Calculated properties

a free-standing (101) film of 8 cation layers cut from polar orthorhombic (Pca21) Hf0.5Zr0.5O2, polar axis c, Hf and Zr in alternate planes, at -1.5% biaxial strain, bare, faces named by its polarization as cut
functional: r2SCAN+rVV10
remark: not checked against measurements; the film left that phase as it relaxed, and what it became depends on the search
excess normal force per unit width per face along the 4.96 Å cell edge (positive in tension): -2.80 N/m
excess stress per surface transverse to the 4.96 Å cell edge (positive values tensile): 8.53 N/m
per-face excess shear stress magnitude along the 4.96 Å cell vector: 0.03 N/m